When ClO₃F (R3m) is calculated with HSE06, the calculated smallest direct gap is 6.89 eV.